formula & symmetry & system & theory & remark & result \\
\hline
KTaN2 & I-42d & - & r2SCAN meta-GGA & doubtful & mean electron effective mass 0.61 electron masses \\
Li3NbO4 & I4/mmm & (100) surface, 8.2 Å film & HSE06 hybrid DFT & - & calculated smallest direct gap 4.608 eV \\
monoclinic Sn3ZrSe8 & P2/m & two-dimensional crystal, 1 layer & r2SCAN+D3(BJ) & - & formation energy -0.60 eV per atom \\
tetragonal Al3Ru2Mg & P4/mmm & (110) slab, 8.7 Å film & r2SCAN+D3(BJ)-ATM+SOC & - & surface energy 2.03 J/m² \\